Computed values

## Ge(001)-(2×1) with no spectator adsorbates around the reaction site, reaction GeH2* → Ge* + H2(g) (elimination from an adsorbed fragment; the group's H leaves with one of its own H atoms) bridging neighbouring atoms of two dimers in one row (Ge and Ge), cell cross-section 2.56 nm² parallel to the surface
rev-vdW-DF2//r2SCAN+rVV10 results
remark: not checked against measurements; other bonds change too; the surface rearranged as it relaxed
net reaction energy to the desorbed, separated products: 0.22 eV
pre-desorption reaction energy (to adsorbed products): 0.86 eV